Calculated properties

Q: What does r2SCAN give for monoclinic MnRuAs₆ (manganese ruthenium arsenide) [C2/m]?
A: The field gradient Vzz (Mn) is 1.30 ×10²¹ V/m², the field gradient's asymmetry (Mn) is 0.29, the quadrupole coupling size (Mn) is 10.4 MHz, the highest NQR line (Mn) is 3.06 MHz, the field gradient Vzz (Ru) is 1.16 ×10²¹ V/m² and the field gradient's asymmetry (Ru) is 0.41.

Task: estimate the r2SCAN result for PdAu6In [P-6m2].
Answer: field gradient Vzz (In) 0.97 ×10²¹ V/m², field gradient's asymmetry (In) 0.00, quadrupole coupling size (In) 18.0 MHz and highest NQR line (In) 3.01 MHz